With r2SCAN meta-GGA, we obtain for intermetallic MnGaAl<sub>2</sub> [I4/mmm] a mean atomic volume of 14.6 Å^3/atom.
Calculations on Sc6IrO12 [R-3] with r2SCAN meta-GGA yield a mean atomic volume of 11.3 Å^3/atom.